With PBEsol on r²SCAN geometries, we obtain for an extra Rh atom in amorphous Ta50N32O18 (relaxed from the largest voids, mean over sites) (remark: the same calculation in r2SCAN missed its lab check; a learned potential made the glass; the glass settled further at some sites; other atoms move most in some hops; single hops understate the barrier to diffusion) an E_m of the easiest single hop of 1.83 eV and a transition-state solution energy for the easiest hop, relative to bulk rhodium of 1.70 eV. With r²SCAN, we obtain for amorphous Ti₄₂Si₈N₅₀ with one added Ag atom (inserted into the largest voids, then relaxed, average over sites) (remark: this method missed its lab check; a learned potential made the glass; the glass settled further at some sites; single hops understate the barrier to diffusion) an E_m of the easiest single hop of 2.03 eV and a transition-state solution energy for the easiest hop, relative to bulk silver of 3.02 eV. Calculations on amorphous Ti₄₂C₁₇N₄₁ with one added Si atom (inserted into the largest voids, then relaxed, average over sites) with RPBE on r²SCAN geometries (remark: the same calculation in r2SCAN missed its lab check; a learned potential made the glass; some hops don't start from their lowest state; single hops understate the barrier to diffusion) yield an E_m of the easiest single hop of 0.95 eV and a transition-state solution energy for the easiest hop, relative to bulk silicon of 1.42 eV. Calculations on amorphous Ta₄₀W₃₅Si₂₅ with one added Ir atom (inserted into the largest voids, then relaxed, average over sites) with RPBE on r²SCAN geometries (remark: the same calculation in r2SCAN missed its lab check; a learned potential made the glass; other atoms move most in some hops; the glass settled further at some sites; single hops understate the barrier to diffusion) yield an E_m of the easiest single hop of 1.21 eV and a transition-state solution energy for the easiest hop, relative to bulk iridium of 0.82 eV.